Computed values

| Crystal | System | Method | Remark | Result |
|---|---|---|---|---|
| amorphous Si3N4 with 4.3 NH2 and 4.3 NH per nm² | reaction N-H* + CoCp(CO)2 → N-Co(CO)2* + CpH (CoCp(CO)2 = dicarbonyl(cyclopentadienyl)cobalt), 1.16 nm² cell, gas at 10 Pa | transition-state theory on rev-vdW-DF2//r2SCAN+rVV10 | this method missed its lab check on sticking probabilities; its edge-sharing tetrahedra may be unusually reactive; one patch of a glass that a learned potential made; the slab has a lower form; with estimated vibrations | common logarithm of the net per-site reaction rate in s⁻¹ at 150 °C, competition from other reactions ignored -15.1; common logarithm of the net per-site reaction rate in s⁻¹ at 250 °C, competition from other reactions ignored -12.7; common logarithm of the net per-site reaction rate in s⁻¹ at 350 °C, competition from other reactions ignored -11.0; common logarithm of the net per-site reaction rate in s⁻¹ at 450 °C, competition from other reactions ignored -9.8 |
| a-Al$_{2}$O$_{3}$ with a surface OH coverage of 7.2 per nm² | reaction O-H* + Mo(NMe2)4 → O-Mo(NMe2)3* + HNMe2 (Mo(NMe2)4 = tetrakis(dimethylamido)molybdenum) at a full inhibitor layer of acetylacetone (enol) (bound by Hacac + OH* → C5H7O2* + H2O; 3.6 per nm²), 1.11 nm² slab cell, gas phase at 10 Pa | transition-state theory on rev-vdW-DF2//r2SCAN+rVV10 | not checked against measurements; a surface atom is drawn up, over an unknown barrier; an unconfirmed saddle; one patch of a glass that a learned potential made; the slab has a lower form; with estimated vibrations | common logarithm of the net per-site reaction rate in s⁻¹ at 150 °C, competition from other reactions ignored -36.9; common logarithm of the net per-site reaction rate in s⁻¹ at 250 °C, competition from other reactions ignored -30.9; common logarithm of the net per-site reaction rate in s⁻¹ at 350 °C, competition from other reactions ignored -26.8 |